Computed values

Crystal	Space group	Case	Theory	Remark	Activation energy for Co-vacancy-mediated diffusion at equilibrium under Co-rich conditions, referenced to the most stable site [eV]	Si-rich equilibrium activation enthalpy of diffusion via V_Co, with its most stable site as the zero of energy [eV]
CoSi2	Fm-3m	Mo impurity, chemical potentials bounded by the elemental phases or spontaneous vacancy formation, competing compounds not considered	optB86b-vdW on r2SCAN geometries	the same calculation in r2SCAN missed its lab check; this route is in doubt	6.31	3.30